hexagonal lanthanum(III) oxide (space group P-3m1), Cu_La defect, charge +2, spin 1, about C1 symmetry, nucleus: Cu with 4 O at 1.84 to 1.88 Å and 2 La at 3.21 to 3.22 Å, part of the defect, 3.66 Å from the atom with the most spin / hybrid DFT (HSE06) (remark: transition-metal guests' couplings missed their lab check; a lower, rearranged state exists) / ⁶³Cu A-tensor eigenvalue with the smallest absolute value: 0.90 MHz / intermediate-magnitude principal value of the ⁶³Cu hyperfine tensor: -1.17 MHz / ⁶³Cu hyperfine A-tensor eigenvalue with the largest absolute value: -1.66 MHz / core-electron part A_1c of the ⁶³Cu contact hyperfine coupling: 0.15 MHz
wurtzite ZnO (space group P63mc), Cu on Zn's site next to Li on Zn's site, charge -1, spin 1/2, about Cs symmetry, nucleus: Cu with 4 O at 1.86 to 2.02 Å, part of the defect and with the most spin / hybrid DFT (HSE06) (remark: transition-metal guests' couplings missed their lab check; much of the isotropic part may be the PAW potential's error; the orbital term is left out, and may be large) / ⁶³Cu A-tensor eigenvalue with the smallest absolute value: -378 MHz / intermediate-magnitude principal value of the ⁶³Cu hyperfine tensor: 408 MHz / ⁶³Cu hyperfine A-tensor eigenvalue with the largest absolute value: -592 MHz / core-electron part A_1c of the ⁶³Cu contact hyperfine coupling: -240 MHz